First-principles data

According to r2SCAN molecular dynamics, the recoil ejection of O from the surface of rearranged form of fluorinated wurtzite ZnO(10-10), with F (kick along the outward normal to the O atom, which has 3 O-Zn bonds to the surface and lies 1.73 Å below the highest atom, 1.34 nm² cell at 0 K, one trajectory after a recoil of 7.284 eV) has a kinetic energy of O along the surface normal at t = 91 fs of 0.34 eV.
At the r2SCAN molecular dynamics level, the recoil ejection of O from the surface of fluorinated anatase TiO2(001), with 4.7 terminal F per nm² (kick along the outward normal to the O atom, which has 3 O-Ti bonds to the surface and lies 1.90 Å below the highest atom, 1.28 nm² cell at 0 K, one trajectory after a recoil of 13.44 eV) shows a kinetic energy of O along the surface normal at t = 4.3 fs of 12.27 eV, a kinetic energy of O along the surface normal at t = 8.93 fs of 9.73 eV, a kinetic energy of O along the surface normal at t = 13.35 fs of 6.93 eV, a kinetic energy of O along the surface normal at t = 19.82 fs of 4.55 eV, a kinetic energy of O along the surface normal at t = 27.53 fs of 3.01 eV and a kinetic energy of O along the surface normal at t = 36.82 fs of 1.84 eV.
According to r2SCAN molecular dynamics, the recoil ejection of O from the surface of fluorinated bixbyite Y2O3(111) (3.1 bridging F nm⁻²) (kick along the outward normal to the O atom, which has 3 O-Y bonds to the surface and lies 0.55 Å below the highest atom, 1.94 nm² cell at 0 K, one trajectory after a recoil of 10.79 eV) has a kinetic energy of O along the surface normal at t = 4.78 fs of 9.98 eV, a kinetic energy of O along the surface normal at t = 9.93 fs of 7.83 eV, a kinetic energy of O along the surface normal at t = 14.83 fs of 5.73 eV, a kinetic energy of O along the surface normal at t = 21.88 fs of 3.87 eV, a kinetic energy of O along the surface normal at t = 30.25 fs of 2.85 eV and a kinetic energy of O along the surface normal at t = 38.07 fs of 2.34 eV.